Computed values

ZrSiO4 (I41/amd), Al on Si's site, charge +1, spin 1, about C2 symmetry, nucleus: Zr with 8 O at 2.06 to 2.30 Å, 2.22 Å from the atom with the most spin, mean of 2 alike; DD-PBE0 on HSE06 geometries (remark: a lower, rearranged state exists; the isotropic part lacks core polarization); anisotropic component (A∥ − A_iso)/2 of the ⁹¹Zr hyperfine tensor: 0.25 MHz
monoclinic zirconium dioxide, N_O-Y_Zr complex, charge +3, spin 1/2, on the O site with 3 Zr at a mean 2.09 Å, about C1 symmetry, nucleus: Zr with 6 O at 2.07 to 2.20 Å and 1 N at 2.42 Å, 2.42 Å from the atom with the most spin; DFT-HSE06 (remark: the isotropic part lacks core polarization); anisotropic component (A∥ − A_iso)/2 of the ⁹¹Zr hyperfine tensor: 0.68 MHz